We ran r2SCAN on ZnMgTi$_{2}$La$_{4}$N$_{2}$ in I4/mmm (remark: without LO-TO splitting) and found that its highest Γ-point phonon frequency is 633 cm-1.
When Ni4BC in P4/mmm is calculated with r2SCAN (remark: without LO-TO splitting), the highest Γ-point phonon frequency is 600 cm-1.
When Ga7P2As3Sb2 in R3m is calculated with r2SCAN (remark: without LO-TO splitting), the highest Γ-point phonon frequency is 362 cm-1.
When lead molybdenum fluoride (PbMoF$_{6}$) in R$\bar{3}$ is calculated with SevenNet-0 (machine-learned potential) (remark: without LO-TO splitting), the highest Γ-point phonon frequency is 551 cm-1.
We ran PBEsol on BaCdOSe in P63mc (remark: without LO-TO splitting) and found that its highest Γ-point phonon frequency is 500 cm-1.
We ran PET-OMAD-S (machine-learned potential) on YAu2Ge2 in I4/mmm (remark: without LO-TO splitting) and found that its highest Γ-point phonon frequency is 280 cm-1.
We ran EAM (force field) on intermetallic TaCuCo$_{4}$ in F$\bar{4}$3m (remark: without LO-TO splitting) and found that its highest Γ-point phonon frequency is 457 cm-1.
When L10 FePt in P4/mmm (+1% uniaxial strain along [100]) is calculated with MEAM (force field) (remark: without LO-TO splitting), the highest Γ-point phonon frequency is 224 cm-1.
We ran PET-OMat-S (machine-learned potential) on hafnium chromium nitride (Hf$_{2}$CrN) in Immm (remark: without LO-TO splitting) and found that its highest Γ-point phonon frequency is 768 cm-1.
When lead silicide (PbSi$_{5}$) in Imm2 is calculated with PBEsol (remark: without LO-TO splitting), the highest Γ-point phonon frequency is 494 cm-1.
We ran LDA on yttrium aluminum nitride (Y$_{3}$AlN) in Pm$\bar{3}$m (remark: without LO-TO splitting) and found that its highest Γ-point phonon frequency is 450 cm-1.
When MnTiBaAs$_{2}$O in Pmmm is calculated with r2SCAN (remark: without LO-TO splitting), the highest Γ-point phonon frequency is 455 cm-1.
When vanadium rhodium silicide (V$_{6}$RhSi) in Pm$\bar{3}$ is calculated with PET-OMat-S (machine-learned potential) (remark: without LO-TO splitting), the highest Γ-point phonon frequency is 330 cm-1.
We ran PBEsol on AlBN$_{2}$ in P3m1 (-1% biaxial strain in the (0001) plane) (remark: without LO-TO splitting) and found that its highest Γ-point phonon frequency is 1022 cm-1.
We ran PBEsol on scheelite-type LaAsO$_{4}$ (remark: without LO-TO splitting) and found that its highest Γ-point phonon frequency is 801 cm-1.
We ran PET-MAD-S 1.6 (machine-learned potential) on Hf$_{4}$AsGaN$_{2}$ in P$\bar{6}$m2 (remark: without LO-TO splitting) and found that its highest Γ-point phonon frequency is 501 cm-1.
We ran MACE-MPA-0 (machine-learned potential) on cobalt aluminum silicide (Co$_{2}$AlSi$_{2}$) in P$\bar{3}$m1 (remark: without LO-TO splitting) and found that its highest Γ-point phonon frequency is 394 cm-1.
When CsKCd2SPo2 in Cm is calculated with PBEsol (remark: without LO-TO splitting), the highest Γ-point phonon frequency is 311 cm-1.
When intermetallic W$_{2}$Ti$_{2}$CuAl$_{3}$ in P4mm is calculated with PET-MAD-S 1.6 (machine-learned potential) (remark: without LO-TO splitting), the highest Γ-point phonon frequency is 368 cm-1.
When yttrium indium gallium nitride (YIn$_{2}$GaN$_{4}$) in P$\bar{4}$2m is calculated with r2SCAN (remark: without LO-TO splitting), the highest Γ-point phonon frequency is 627 cm-1.
When VPtGa in F-43m is calculated with r2SCAN (remark: without LO-TO splitting), the highest Γ-point phonon frequency is 228 cm-1.
When intermetallic Sr$_{5}$CaAg$_{4}$Hg$_{2}$ in C2/m (on the lattice of Sr5CaAg4Zn2) is calculated with PET-OMat-S (machine-learned potential) (remark: without LO-TO splitting), the highest Γ-point phonon frequency is 146 cm-1.
When tin titanium oxide (Sn$_{2}$TiO$_{4}$) in P4$_{2}$/mbc is calculated with PBEsol (remark: without LO-TO splitting), the highest Γ-point phonon frequency is 639 cm-1.
We ran PBEsol on gallium aluminum arsenide (Ga$_{2}$AlAs$_{3}$) in Cmc2$_{1}$ (remark: without LO-TO splitting) and found that its highest Γ-point phonon frequency is 350 cm-1.